Simulation summary

[r2SCAN meta-GGA] (100) AuKTe2 surface in P4/mbm, film 4.0 angstroms in thickness: conduction band minimum below the vacuum level = 3.98 eV
[HSE06 hybrid DFT] (11-20) Au3Pt surface in R-3m, film 5.7 angstroms in thickness: N(E) within ~0.2 eV of E_F = 0.331 states/eV per atom
[HSE06 hybrid DFT] Bi4Sc5Se, (001)-oriented slab, thickness ≈ 15 Å, indices referred to the ordered cell: N(E) within ~0.2 eV of E_F = 0.190 states/eV per atom
[PET-OMAD-S (machine-learned potential)] TiAuZnGa in Pmmm, neutral Zn-on-Ga antisite, 32-atom cell, from the pure elements: energy of formation = 0.49 eV
[r2SCAN meta-GGA] CoS3Sb in C2/m: calculated band gap E_g = 0.00 eV
[DFT (PBEsol)] Rh3Cu3Ag in Cmcm: formation energy = 0.11 eV/atom
[r²SCAN+rVV10] Sn4S3Se3Te2 in Pm: N(E) within ~0.4 eV of E_F = 0.189 states/eV per atom
[HSE12] GaIn4AsPSb3 in Pm (remark: doubtful: it includes the strain energy of another functional's geometry): mixing energy relative to GaIn4As2Sb3 and GaIn4P2Sb3 in the R3m structure = 0.307 meV/atom
[r²SCAN+D3(BJ)-ATM] Ti2Rh in I4/mmm, (110) surface, 10.7 Å film: work function φ = 4.18 eV
[PET-MAD-S 1.6 (machine-learned potential)] Co7CuNb3Ti in R3m, Ag(Cu) center, 1/4 substitution: substitution energy E_sub = 1.43 eV
[r2SCAN meta-GGA] Pd2Se3, V(Pd) (q = 0) center in a sheet, 20-atom simulation cell: work function φ = 5.37 eV
[HSE06 hybrid DFT] Nb2O8TiZn in P2: calculated largest energy gap near the Fermi level = 4.131 eV, calculated highest occupied to lowest unoccupied eigenvalue gap = 4.131 eV
[HSE06 hybrid DFT] Au3Cu, (0001)-oriented slab, ~12 Å slab cut parallel to the {0001} planes of the hexagonal parent structure: work function φ = 5.07 eV
[r2SCAN meta-GGA] (100) Ni2RuW surface in I4/mmm, film 7.3 angstroms in thickness: surface energy per unit area = 2.86 J/m²
[HSE06 hybrid DFT] Nb5S2 in I4/mmm, (110) surface, 9.5 Å film: work function φ = 4.06 eV
[v2-sregTM] (110) Br4F2NbRb2 surface in C2/m, film 11.9 angstroms in thickness (remark: doubtful: a missing or small moment may come from starting with too little spin, or none): N(E) within ~0.2 eV of E_F = 0.552 states/eV per atom